Simulation summary

With r2SCAN+rVV10, we obtain for the (10$\bar{1}$0) surface of GaIrV (space group #189) (film thickness 6.2 Å) a net moment of 0.56 μB/atom.
With rMS-RPBEl, we obtain for orthorhombic Al$_6$Mn a density of states within about 0.4 eV of the Fermi level of 0.305 states/eV per atom.
With r²SCAN, we obtain for the (001) surface of CN$_2$Ti$_6$ (space group #136) (film thickness 4.6 Å) a work function of 3.24 eV.
Calculations on the (10$\bar{1}$1) surface of Ge$_2$Ni$_3$ (space group #166) (film thickness 8.3 Å) with r²SCAN yield a surface energy of 1.49 J/m2.